Relaxed structures from a DFT study of S on N's site next to Si on Al's site in AlN (P63mc)

They can include metastable forms, forms that only their symmetry keeps from distorting, and reference structures, such as a clean host or a free molecule. Many lattices were held, and may come from another functional. Learned potentials proposed many of the starting structures, and made any amorphous part.

A supercell with the defect (79 Al, 79 N, 1 S and 1 Si atoms, charge +1, net moment 1 μB), relaxed in HSE06:
160
Lattice="-12.4285 0 0 6.2142 -5.3817 9.9579 -1.5536 13.4542 0" pbc="T T T"
Al -9.321 1.797 0.004
Al -3.109 1.797 0.007
Al -10.871 4.483 0.015
Al -7.765 4.486 0.005
Al -4.665 4.485 0.013
Al -1.546 4.486 0.008
Al -12.421 7.167 0.001
Al -9.323 7.177 0.011
Al -6.217 7.181 0.018
Al -3.105 7.174 0.006
Al -7.769 9.866 0.004
Al -4.665 9.866 0
Al -6.222 12.553 0.004
N -10.844 -0.879 1.811
N -1.583 -0.881 1.846
N -1.552 9.834 1.848
N -7.773 -0.897 1.893
N -4.67 -0.896 1.903
N -9.322 1.789 1.9
N -6.206 1.804 1.883
N -3.11 1.798 1.9
N -0.003 1.785 1.895
N -10.87 4.475 1.911
N -7.766 4.482 1.904
N -4.664 4.487 1.903
N -1.551 4.478 1.904
N -9.322 7.175 1.908
N -6.216 7.18 1.911
N -3.107 7.17 1.904
N 0.005 7.164 1.9
N -10.881 9.863 1.893
N -7.771 9.869 1.906
N -4.66 9.869 1.905
Al -1.547 11.665 2.131
Al -10.876 0.891 2.449
Al -10.881 11.66 2.444
Al -7.753 0.904 2.47
Al -4.664 0.902 2.485
Al -1.562 0.903 2.479
Al -9.315 3.579 2.501
Al -6.214 3.589 2.494
Al -3.109 3.593 2.488
Al 0.003 3.582 2.489
Al -10.869 6.268 2.492
Al -7.769 6.277 2.494
Al -4.665 6.279 2.491
Al -1.552 6.272 2.486
Al -9.324 8.968 2.489
Al -6.219 8.974 2.496
Al -3.109 8.964 2.476
Al 0.002 8.954 2.474
Al -7.78 11.664 2.495
Al -4.671 11.665 2.478
N -9.339 -1.799 4.364
N -6.25 -1.781 4.395
N -3.146 -1.788 4.385
S 0.134 -1.714 4.395
N -7.715 0.925 4.353
N -4.656 0.902 4.389
N -1.591 0.94 4.386
N 1.546 0.887 4.369
N -9.311 3.561 4.403
N -6.211 3.597 4.393
N -3.114 3.608 4.386
N 0.004 3.571 4.391
N -7.771 6.278 4.396
N -4.675 6.279 4.39
N -1.553 6.268 4.389
N 1.569 6.251 4.392
N -3.121 8.941 4.384
N 0.016 8.91 4.382
N -9.333 8.973 4.393
N -6.221 8.978 4.397
Al -4.708 -0.891 4.978
Al -7.783 -0.84 5.01
Al -9.271 1.759 5.008
Al -6.197 1.809 4.975
Al -3.135 1.836 4.982
Al -0.019 1.79 4.985
Al -7.769 4.482 4.983
Al -4.667 4.492 4.977
Al -1.551 4.476 4.978
Al 1.566 4.458 4.978
Al -3.123 7.14 4.973
Al 0.02 7.121 4.976
Al -9.321 7.171 4.979
Al -6.223 7.18 4.98
Al 1.539 9.848 4.978
Al -7.78 9.878 4.976
Al -4.666 9.867 4.98
Al -1.768 -0.766 5.069
Al -1.545 9.619 5.066
Si 2.017 -0.63 5.155
N -6.215 -3.583 6.874
N -3.099 -3.583 6.877
N 0 -3.62 6.914
N 3.099 -3.577 6.874
N -7.745 -0.901 6.912
N -4.657 -0.897 6.879
N -1.579 -0.88 6.916
N 1.579 -0.881 6.864
N -6.211 1.79 6.876
N -3.107 1.798 6.882
N 0.005 1.784 6.882
N 3.117 1.812 6.909
N -7.764 4.49 6.89
N -4.657 4.481 6.873
N -1.551 4.479 6.878
N 1.551 4.479 6.877
N -9.324 7.177 6.886
N -6.214 7.177 6.887
N -3.104 7.172 6.871
N 0 7.171 6.874
Al -0.014 -1.8 7.449
Al -6.2 -1.796 7.482
Al -3.125 -1.799 7.497
Al 3.146 -1.8 7.505
Al -7.761 0.9 7.485
Al -4.659 0.897 7.474
Al -1.557 0.919 7.502
Al 1.566 0.936 7.507
Al -6.207 3.583 7.457
Al -3.106 3.591 7.473
Al 0 3.589 7.471
Al 3.106 3.6 7.47
Al -7.768 6.282 7.467
Al -4.655 6.271 7.453
Al -1.553 6.273 7.467
Al 1.548 6.27 7.459
Al -6.215 8.979 7.45
Al -3.124 8.953 7.492
Al 0.017 8.953 7.493
Al 3.108 8.978 7.453
N -4.658 -4.466 9.345
N 4.655 -4.468 9.35
N 0.006 -1.787 9.345
N -4.646 6.27 9.346
N -1.556 -4.486 9.378
N 1.56 -4.488 9.377
N -6.208 -1.793 9.379
N -3.105 -1.794 9.382
N 3.104 -1.789 9.381
N -4.655 0.892 9.373
N -1.552 0.903 9.387
N 1.55 0.896 9.384
N 4.663 0.898 9.381
N -6.203 3.576 9.354
N -3.104 3.586 9.371
N -0.001 3.586 9.372
N 3.095 3.584 9.366
N -7.771 6.28 9.394
N -1.554 6.277 9.365
N 1.538 6.274 9.355
Al -6.215 -3.586 9.949
Al 0.004 -3.583 9.948
Al 4.663 4.447 9.907
Al -4.658 4.479 9.946
Al -6.181 7.195 9.883
Al 3.071 7.196 9.904
Al -3.102 7.171 9.954
